Computed values

r2SCAN meta-GGA run on hexagonal La2O2S in P-3m1 finished: calculated E_g^dir = 3.57 eV
HSE06 hybrid DFT run on CdSiP2 chalcopyrite finished: calculated E_g^dir = 2.00 eV; vs experiment: smallest direct gap 2.71 eV (300 K, reflectance spectra)
HSE06 hybrid DFT run on CaSb2Br2 in R-3m finished: calculated E_g^dir = 2.10 eV
HSE06 hybrid DFT run on CsLuF4 in P63/mmc finished: calculated E_g^dir = 8.64 eV, ρ_calc = 5.89 g cm⁻³
HSE06 hybrid DFT run on ordered Ba0.5Sr0.5F2 in R-3m finished: calculated E_g^dir = 8.80 eV
HSE06 hybrid DFT run on beta-CsBiS2 in P21/c finished: calculated E_g^dir = 2.08 eV; vs experiment: band gap 1.43 eV (β, CsSbS2 type)
HSE06 hybrid DFT run on K3Bi2Br9 in P321 finished: calculated E_g^dir = 3.50 eV
r2SCAN meta-GGA run on Ac2CoReO6 in P21/c finished: calculated E_g^dir = 0.96 eV
HSE06 hybrid DFT run on SrCaTiO4 in Ama2 finished: calculated E_g^dir = 5.87 eV
HSE06 hybrid DFT run on Fe2O(PO4) in C2/c finished: calculated E_g^dir = 0.99 eV, ρ_calc = 4.13 g cm⁻³; vs experiment: Fe2O(PO4) (α, Pnma): density 4.039 g/cm³ (single crystal)
HSE06 hybrid DFT run on Na2LuBiS4 in I-4m2 finished: calculated E_g^dir = 1.50 eV
HSE06 hybrid DFT run on PdSi2S5 in Cm finished: calculated E_g^dir = 2.86 eV